DFT results

Compound  System  Theory  Remark  Result
Si₀.₅Ge₀.₅(100) slab with one Si-bound OH and one Ge-bound H per dimer, alternating between the two sides of the row  Ti atom (in C6H18N3Ti; bonded to 3 N, and to O of the surface) of the adsorbed product of the step O-H* + Ti(NMe2)4 → O-Ti(NMe2)3* + HNMe2, coverage 0.82 × 10¹⁴ cm⁻²  r2SCAN on r2SCAN+rVV10 geometries  one random arrangement of the alloy; the product may have lower forms; less sure, as electrons probably drifted into a level that the hole pulls down  Q_Bader of Ti (final state, incl. core-hole charge) 1.80 e; ΔN_Bader of the adsorbate (core-hole state minus ground state, overestimates charge transfer) 0.31
Ti₃AlC(001)/amorphous HfO₂/Ti₃AlC(001)  Ti atom (bonded to 1 O at 2.08 Å, 1 C at 2.10 Å and 4 Al at 2.73 to 3.08 Å; bonded to the added O; 1.8 Å into the electrode from the electrode's outer plane) at O on C's site (2.0 Å into the electrode from the electrode's outer plane) in a stack  r2SCAN meta-GGA  one small model of the interface; the stack's own moments are left out  ground-state net Bader charge on the titanium atom 1.07 e